Calculated properties

SbOF$_3$ (No. 74); r2SCAN+rVV10; m$_h$* along a: 2.1 m₀; m*$_h$,b: 3.4 m₀; hole effective mass along [001]: 5.2 m₀
6R-PbI2 (R-3m); r2SCAN+rVV10; hole eff. mass (ab plane): 1.3 m₀; hole effective mass along [001]: 0.75 m₀
AgSr$_2$P (No. 166); r2SCAN+rVV10; hole eff. mass (ab plane): 4.7 m₀; hole effective mass along [001]: 6.3 m₀
baghdadite (ZrCa$_3$Si$_2$O$_9$); DFT-r2SCAN; hole effective mass at 17 degrees from the direction perpendicular to the bc plane: 3.0 m₀; m$_h$ at 17° to [001]: 7.2 m₀; m*$_h$,b: 8.9 m₀